Calculated properties

Q: What does r2SCAN+rVV10 give for TlHg3Se2 [C2/m]?
A: The magnetic moment is 0.00 Bohr magnetons per atom.

Q: What does DFT (r2SCAN) give for Lu2Se3 [Fddd]?
A: The magnetic moment is 0.00 Bohr magnetons per atom.

Task: estimate the r2SCAN+rVV10 result for Sr3CuAu2 [Cmcm, orthorhombic].
Answer: magnetic moment 0.00 Bohr magnetons per atom

Task: estimate the DFT (r2SCAN) result for Ba3Au3Zn [C2/m].
Answer: magnetic moment 0.00 Bohr magnetons per atom

Task: estimate the DFT (r2SCAN) result for Sc2Mg3Hg3 [P63/mcm, hexagonal].
Answer: magnetic moment 0.00 Bohr magnetons per atom

Task: estimate the r2SCAN+rVV10 result for BaTeF6 [Fdd2, orthorhombic].
Answer: magnetic moment 0.00 Bohr magnetons per atom

Q: What does DFT (PBEsol) give for C15 LaRu2 [Fd-3m]?
A: The magnetic moment is 0.00 Bohr magnetons per atom.

Task: estimate the DFT (r2SCAN) result for Lu2AgAl3 [R-3m, rhombohedral].
Answer: magnetic moment 0.00 Bohr magnetons per atom

Task: estimate the DFT (r2SCAN) result for KNbS2 [P63/mmc, hexagonal].
Answer: magnetic moment 0.00 Bohr magnetons per atom

Q: What does DFT (PBEsol) give for TiNb7 [I4/mmm, tetragonal]?
A: The magnetic moment is 0.00 Bohr magnetons per atom.

Q: What does DFT (r2SCAN) give for Ba3Sr4O7 [R-3m, rhombohedral]?
A: The magnetic moment is 0.00 Bohr magnetons per atom.

Q: What does DFT (r2SCAN) give for rock-salt ZrC [Fm-3m, cubic]?
A: The magnetic moment is 0.00 Bohr magnetons per atom.

Q: What does r2SCAN+U give for Y7Mn8TiTe8O48 [P-1, triclinic] (remark: the magnetic order is undecided)?
A: The magnetic moment is 0.46 Bohr magnetons per atom.

Q: What does DFT (r2SCAN) give for AgCu8Hg4Ge3Te8S8 [Imm2, orthorhombic]?
A: The magnetic moment is 0.00 Bohr magnetons per atom.

Q: What does r2SCAN+U give for NiTiWO6 [P42nm]?
A: The magnetic moment is 0.00 Bohr magnetons per atom.

Task: estimate the DFT (r2SCAN) result for Pd7In [I4/mmm, tetragonal].
Answer: magnetic moment 0.00 Bohr magnetons per atom

Task: estimate the r2SCAN+D4 result for AgRhS2 [P21/m, monoclinic].
Answer: magnetic moment 0.00 Bohr magnetons per atom

Task: estimate the DFT (r2SCAN) result for CeRu2B [Pnma, orthorhombic].
Answer: magnetic moment 0.00 Bohr magnetons per atom

Task: estimate the hybrid DFT (HSE06) result for CsLaMo2O8 [C2/c].
Answer: magnetic moment 0.00 Bohr magnetons per atom

Q: What does r2SCAN+rVV10 give for AuCd7Sb16 [I222, orthorhombic]?
A: The magnetic moment is 0.00 Bohr magnetons per atom.

Task: estimate the hybrid DFT (HSE06) result for Ga2Ge2O7 [C2/c, monoclinic].
Answer: magnetic moment 0.00 Bohr magnetons per atom

Q: What does DFT (r2SCAN) give for Ti5Ga3O [P63/mcm] (remark: the magnetic order is undecided)?
A: The magnetic moment is 0.00 Bohr magnetons per atom.

Task: estimate the DFT (r2SCAN) result for MnHf7Zr8O32 [Fmm2, orthorhombic] (remark: the magnetic order is undecided).
Answer: magnetic moment 0.06 Bohr magnetons per atom

Task: estimate the DFT (r2SCAN) result for YGa3 [P63/mmc].
Answer: magnetic moment 0.00 Bohr magnetons per atom

Task: estimate the DFT (r2SCAN) result for CsBeAsO4 [Pna21, orthorhombic].
Answer: magnetic moment 0.00 Bohr magnetons per atom

Q: What does optB86b-vdW give for galena (PbS) [Fm-3m]?
A: The magnetic moment is 0.00 Bohr magnetons per atom.

Q: What does hybrid DFT (HSE06) give for chalcopyrite MgSiAs2 [I-42d]?
A: The magnetic moment is 0.00 Bohr magnetons per atom.

Q: What does DFT (r2SCAN) give for Sr2NiO3F [I4mm] (remark: the magnetic order is undecided)?
A: The magnetic moment is 0.14 Bohr magnetons per atom.

Task: estimate the DFT (r2SCAN) result for Sm2Pt9Al3 [C2/c, monoclinic] (remark: 4f moments left out).
Answer: magnetic moment 0.00 Bohr magnetons per atom

Q: What does DFT (r2SCAN) give for LiRhGe [P4/nmm, tetragonal]?
A: The magnetic moment is 0.00 Bohr magnetons per atom.

Q: What does DFT (r2SCAN) give for BaAu3Ga2 [Pnma, orthorhombic]?
A: The magnetic moment is 0.00 Bohr magnetons per atom.

Task: estimate the DFT (r2SCAN) result for Ba5BiIr4O18 [P1] (remark: the magnetic order is undecided).
Answer: magnetic moment 0.04 Bohr magnetons per atom